First-principles data

compound  symmetry  case  functional  electron-phonon coupling constant λ  electrons' mean free path at 300 K [nm]
TiMoCu  P4/nmm, #129  biaxially strained by +0.75% in the (100) plane  DFT (r2SCAN)  0.264  9.812